Computed values

Formula, System, Theory, Remark, Nuclear quadrupole coupling constant C_Q of ¹⁷O [MHz], Asymmetry parameter of the nuclear quadrupole interaction
a-InGaZnO4 at a low density of 4.75 g/cm³, "O atom (bonded to 3 Ga at 1.85 to 1.97 Å), defect-free, quenched sample 8", DFT-r2SCAN, such values missed their lab check; a learned potential made the glass, 3.75, 0.07